According to DFT-r2SCAN, H_i in a-In-Sn-O (In:Sn = 1:1) (q = -1, H–In = 1.77 and 2.10 Å, nearest O at 2.50 Å from H) (remark: a learned potential made the glass; this method's wavenumbers just missed their lab check) has a highest harmonic vibrational frequency of H of 1551 cm⁻¹ and a QB(H) of -0.39 e. According to DFT-r2SCAN, the H_i defect in amorphous In-Ga-Sn-Zn oxide (In:Ga:Sn:Zn = 2:1:1:2) (charge -1, with H bonded to In at 1.75 Å, Zn at 1.77 Å, Sn at 2.24 Å, and 2.31 Å from the nearest O) (remark: a learned potential made the glass; this method's wavenumbers just missed their lab check) has a highest harmonic vibrational frequency of H of 1782 cm⁻¹ and a QB(H) of -0.42 e. At the DFT-r2SCAN level, an O vacancy filled by one H in amorphous In-Hf-Zn oxide, In:Hf:Zn atomic ratio 3:1:2 (q = +1, H–In = 1.83 and 2.09 Å, nearest O at 2.71 Å from H) (remark: a learned potential made the glass; this method's wavenumbers just missed their lab check) shows a highest harmonic vibrational frequency of H of 1494 cm⁻¹ and a QB(H) of -0.47 e. At the DFT-r2SCAN level, interstitial H in amorphous In-W-Zn oxide (In:W:Zn = 3:1:2) (charge -1, with H bonded to Zn at 1.70 Å, In at 1.77 Å, and 2.63 Å from the nearest O) (remark: a learned potential made the glass; this method's wavenumbers just missed their lab check) shows a highest harmonic vibrational frequency of H of 1794 cm⁻¹ and a QB(H) of -0.38 e.